First-principles data

Si hopping along O-Si⁴⁺-O in amorphous SiO2 with an oxygen vacancy (around 13: Si-O-Si 120° and 151°) / r2SCAN (CP2K, on a learned potential's structure) / ΔE_f referenced to the same atom in the Si crystal: 4.52 eV / energy after the jump minus energy before: 0.107 eV / energy barrier for the hop: 1.31 eV